{"formula": "quartz (silicon(IV) oxide)", "sg": "P3_221", "case": "O self-interstitial (O_{i}), charge 0, atom: O with 1 O at 1.48 Å and 1 Si at 1.66 Å, part of the defect", "xc": "r²SCAN", "O Bader charge q (ground state) [e]": -0.80, "shift in the QTAIM atomic charge of O from its value in the defect-free crystal [e]": 0.82}